{"compound": "Pd5CuIn2", "space_group": "Pbam, #55", "system": "Cu-site Pt (Pt_Cu), 1/4 substitution", "method": "DFT (LDA)", "density of states within about 0.4 eV of the Fermi level [states/eV per atom]": 0.564}
{"compound": "SrPbZn2O2S2", "space_group": "P3m1, #156", "system": "2D form, layer number N = 1", "method": "hybrid DFT (HSE06)", "calculated smallest direct gap [eV]": 1.591}
{"compound": "Pd3In", "space_group": "Pm-3m, #221", "system": "Pd-site Rh (Rh_Pd), 1/24 substitution", "method": "rev-vdW-DF2", "density of states within about 0.4 eV of the Fermi level [states/eV per atom]": 0.810}
{"compound": "AgIr2Cu21", "space_group": "P2/m, #10", "method": "hybrid DFT (HSE06)", "formation energy [eV per atom]": 0.07}
{"compound": "Zr2N2BrI", "space_group": "Pmm2", "method": "rev-vdW-DF2", "volume [Å³ per atom]": 23.0}
{"compound": "TiFe2Rh", "system": "(110) film, about 8 Å thick", "method": "DFT (r2SCAN)", "remark": "doubtful", "work function [eV]": 4.53}
{"compound": "WRh5", "space_group": "P-62m", "system": "(10-10) surface, 16.3 Å film", "method": "rMS-RPBEl", "work function [eV]": 4.25}
{"compound": "Pt5Ni7", "space_group": "C2/m, #12", "method": "DFT (PBEsol)", "shortest distance between two atoms [Å]": 2.461}